An O atom (bonded to 1 In, 2 Ga and 1 Zn at 1.91 to 2.25 Å) in amorphous InGaZnO4 quenched at 270 K/ps (pristine, quenched model 5) was studied in HSE06 on r²SCAN geometries (remark: such values missed their lab check; a learned potential made the glass; the sign means little, as η is near 1), where its quadrupole coupling C_Q of ¹⁷O equals -2.31 MHz.